First-principles data

When B on the Si sublattice at the Σ3 (111)[1-10] symmetric tilt GB of CaF2-type NiSi2 (one segregated atom for every 0.88 nm² of boundary) is calculated with PBEsol (remark: not checked against measurements), the segregation energy at the most stable site, relative to a substitutional site in bulk NiSi2 (negative = favorable segregation) is 0.06 eV.